Ba2NiTeO6 in C2/m, monoclinic by r2SCAN+U -> ρ 6.61 g/cc, signed distance to the hull of all other phases (positive above) -36 meV atom⁻¹
Al2SnSi2O8 in C2/c, temperature: 300 by Boltzmann equation in PET-MAD, on a structure that the potential relaxed and DFT didn't -> off-diagonal fraction κOD/κL at 300 K (phonon Boltzmann transport, MLFF) 27.26 %, fractional four-phonon scattering rate Γ4/Γ_tot of heat-carrying phonons at 300 K from the Boltzmann transport equation (BTE) using an ML interatomic potential 12.7 %, κ-weighted median phonon MFP (MLIP, BTE, 300 K) 12.6 nm, lattice thermal conductivity along the a axis at 300 K from the Boltzmann transport equation with a machine learning interatomic potential 2.19 W/m-K, lattice thermal conductivity along the b axis at 300 K from the Boltzmann transport equation with a machine-learning potential 2.04 W/m-K, lattice thermal conductivity along the c axis at 300 K (BTE, MLIP) 2.57 W/m-K